Ni₅AsSe₂ (I4/mmm, tetragonal) was studied in r²SCAN+rVV10, where its electrons per atom (filled shells, Ni 3d) equals 8.8, its band centre from the Fermi level (filled shells, Ni 3d) equals -2.29 eV, its electrons per atom (filled shells, As 4s) equals 1.7, its band centre from the Fermi level (filled shells, As 4s) equals -13.07 eV, its electrons per atom (filled shells, As 4p) equals 3.8 and its band centre from the Fermi level (filled shells, As 4p) equals -6.02 eV.
PbKCsF₆ (P312, trigonal) was studied in r²SCAN, where its electrons per atom (filled shells, Cs 5p) equals 6.0, its band centre from the valence band top (filled shells, Cs 5p) equals -3.77 eV, its electrons per atom (filled shells, K 3p) equals 6.0, its band centre from the valence band top (filled shells, K 3p) equals -8.92 eV, its electrons per atom (filled shells, Pb 6s) equals 0.8 and its band centre from the valence band top (filled shells, Pb 6s) equals -5.37 eV.
Within r²SCAN+U, Ba₂VB₂O₆ (C2/m, monoclinic) is found to have an electrons per atom (filled shells, O 2p) of 5.0 and a band centre from the valence band top (filled shells, O 2p) of -4.99 eV.
AgZr₂Y (P4mm, tetragonal) was studied in r²SCAN, where its electrons per atom (filled shells, Y 4d) equals 2.2, its band centre from the Fermi level (filled shells, Y 4d) equals -1.27 eV, its electrons per atom (filled shells, Zr 4d) equals 3.1, its band centre from the Fermi level (filled shells, Zr 4d) equals -1.37 eV, its electrons per atom (filled shells, Ag 4d) equals 9.7 and its band centre from the Fermi level (filled shells, Ag 4d) equals -5.33 eV.
Within r²SCAN, In₂Ti₈Sb (C2/m, monoclinic) is found to have an electrons per atom (filled shells, Ti 3d) of 2.9, a band centre from the Fermi level (filled shells, Ti 3d) of -1.30 eV, an electrons per atom (filled shells, In 5s) of 1.2, a band centre from the Fermi level (filled shells, In 5s) of -6.24 eV, an electrons per atom (filled shells, In 5p) of 2.6 and a band centre from the Fermi level (filled shells, In 5p) of -2.68 eV.
Sc₆Ge₂SiTe₃ (C2/m, monoclinic) was studied in r²SCAN, where its electrons per atom (filled shells, Si 3p) equals 3.4, its band centre from the Fermi level (filled shells, Si 3p) equals -1.64 eV, its electrons per atom (filled shells, Te 5s) equals 1.7, its band centre from the Fermi level (filled shells, Te 5s) equals -11.85 eV, its electrons per atom (filled shells, Te 5p) equals 4.7 and its band centre from the Fermi level (filled shells, Te 5p) equals -3.46 eV.
ErNiGe (Pnma) was studied in r²SCAN, where its electrons per atom (filled shells, Er 5d) equals 2.2, its band centre from the Fermi level (filled shells, Er 5d) equals -2.76 eV, its electrons per atom (filled shells, Ni 3d) equals 8.8, its band centre from the Fermi level (filled shells, Ni 3d) equals -1.89 eV, its electrons per atom (filled shells, Ge 4s) equals 1.3 and its band centre from the Fermi level (filled shells, Ge 4s) equals -9.03 eV.
Ag5Au2 (C2/c) was studied in r²SCAN, where its electrons per atom (filled shells, Ag 4d) equals 9.9, its band centre from the Fermi level (filled shells, Ag 4d) equals -4.68 eV, its electrons per atom (filled shells, Au 5d) equals 9.8 and its band centre from the Fermi level (filled shells, Au 5d) equals -4.29 eV.
PtZn2In (P63/mmc) was studied in r²SCAN, where its electrons per atom (filled shells, Pt 5d) equals 9.2, its band centre from the Fermi level (filled shells, Pt 5d) equals -3.73 eV, its electrons per atom (filled shells, Zn 3d) equals 10, its band centre from the Fermi level (filled shells, Zn 3d) equals -7.55 eV, its electrons per atom (filled shells, In 5s) equals 1.4 and its band centre from the Fermi level (filled shells, In 5s) equals -6.25 eV.
ZnNiTi (Cmcm, orthorhombic) was studied in r²SCAN, where its electrons per atom (filled shells, Ti 3d) equals 3.1, its band centre from the Fermi level (filled shells, Ti 3d) equals -1.97 eV, its electrons per atom (filled shells, Ni 3d) equals 8.8, its band centre from the Fermi level (filled shells, Ni 3d) equals -2.42 eV, its electrons per atom (filled shells, Zn 3d) equals 9.9 and its band centre from the Fermi level (filled shells, Zn 3d) equals -7.43 eV.
Within r²SCAN, InScLi₂O₄ (P2/m, monoclinic) is found to have an electrons per atom (filled shells, Sc 3d) of 1.2, a band centre from the valence band top (filled shells, Sc 3d) of -2.26 eV, an electrons per atom (filled shells, In 5s) of 0.5, a band centre from the valence band top (filled shells, In 5s) of -4.59 eV, an electrons per atom (filled shells, In 5p) of 0.7 and a band centre from the valence band top (filled shells, In 5p) of -2.85 eV.
NaEu3(SO4)4 (Pm) was studied in r²SCAN, where its electrons per atom (filled shells, Eu 5d) equals 0.8, its band centre from the Fermi level (filled shells, Eu 5d) equals -6.64 eV, its electrons per atom (filled shells, Eu 4f) equals 6.5, its band centre from the Fermi level (filled shells, Eu 4f) equals -0.44 eV, its electrons per atom (filled shells, S 3p) equals 1.2 and its band centre from the Fermi level (filled shells, S 3p) equals -8.87 eV.